Computed values

DFT (PBEsol) gives AlCu$_{2}$Ni [No. 123] (at the lattice parameters of TiCu$_{2}$Al) a density of electronic states g(E) within roughly 0.2 eV on either side of the Fermi level of 0.468 states/eV per atom, an average band velocity magnitude at E$_{F}$ of 5.274 10⁵ m/s, a largest on-site spin moment of 0.000 μB, an unscreened plasma energy averaged over polarisation directions of 5.565 eV, a Drude ħω_p (ab-plane component) of 6.206 eV and an intraband plasma frequency ω$_{p}$ (E ∥ c) of 3.984 eV. LDA+SOC gives InAgPdBa [No. 160] a density of electronic states g(E) within roughly 0.2 eV on either side of the Fermi level of 0.579 states/eV per atom and an average band velocity magnitude at E$_{F}$ of 5.493 10⁵ m/s.